{"formula": "ScRuGa", "sg": "P-62m", "case": "neutral Ga vacancy (next to 3 Ru and 6 Sc), 27-atom cell", "xc": "AM05", "mean density of states in a window of roughly ±0.4 eV centred on E_F [states/eV per atom]": 0.571}
{"formula": "Fe5GaP", "sg": "P4/mmm", "xc": "r2SCAN", "mean density of states in a window of roughly ±0.4 eV centred on E_F [states/eV per atom]": 0.558, "spin polarization near the Fermi level [%]": -15.72, "maximum atom-resolved spin moment [μB]": 2.632}